[r2SCAN] La3Ag4Sn2Ge2 (space group C2/m), (110) surface, 12.9 Å film: average DOS within approximately ±0.2 eV of the Fermi level = 0.556 states/eV per atom
[mBEEF] tetragonal WSi(001) surface (space group P4/nmm), 11.2 Å film: average DOS within approximately ±0.2 eV of the Fermi level = 0.789 states/eV per atom
[LDA (VWN)] Au₆Ag₅In, (001) surface slab, about 12 Å thick ({110} on the underlying tetragonal axes), with Hg for the outermost Au (remark: doubtful): average DOS within approximately ±0.2 eV of the Fermi level = 0.304 states/eV per atom
[MS-PBEl] tetragonal HfZr₂Ga₂ (space group P4/mbm): average DOS within approximately ±0.2 eV of the Fermi level = 1.100 states/eV per atom
[r2SCAN] tetragonal RbK₂PtO₄(100) surface (space group I-4m2), 12.7 Å film: average DOS within approximately ±0.2 eV of the Fermi level = 1.460 states/eV per atom
[LDA] tetragonal LaZnNiGe₂(100) surface (space group I-4m2), 8.3 Å film: average DOS within approximately ±0.2 eV of the Fermi level = 0.587 states/eV per atom
[r2SCAN] Ba₃Al₂Sn₂, (100) surface slab, about 11 Å thick, with Cd for the outermost Al: average DOS within approximately ±0.2 eV of the Fermi level = 0.826 states/eV per atom
[mBEEF] tetragonal Sc₃Co₂Zn(101) surface (space group P4/mmm), 8.9 Å film: average DOS within approximately ±0.2 eV of the Fermi level = 0.870 states/eV per atom
[LDA] ZrAuGa, (11-20) surface slab, about 9 Å thick, with Cu for the outermost Au: average DOS within approximately ±0.2 eV of the Fermi level = 0.920 states/eV per atom
[rMS-RPBEl] cubic LiCu₂Si(110) surface (space group Fm-3m), 4.0 Å film (remark: doubtful): average DOS within approximately ±0.2 eV of the Fermi level = 0.266 states/eV per atom
[r²SCAN+D3(BJ)] trigonal HfNbWC₃ (space group P3m1): average DOS within approximately ±0.2 eV of the Fermi level = 0.327 states/eV per atom
[HISS] tetragonal AgCu₅(110) surface (space group P4/mmm), 7.5 Å film (remark: doubtful): average DOS within approximately ±0.2 eV of the Fermi level = 0.240 states/eV per atom